Bi4S3Te3 (C2/m) by PET-OMAD-S+D3(BJ) (machine-learned potential) => softest optical mode frequency at q = 0 (negative if unstable) 31.16 cm⁻¹
Co₃Pd (P6̄m2), platinum on the palladium site, 25% Pt substitution by DFT (PBEsol) => lattice constant a 2.572 Å, c-axis length 8.138 Å, average distance from the impurity site to the 12 nearest atoms 2.596 Å, volume change per atom 0.594 %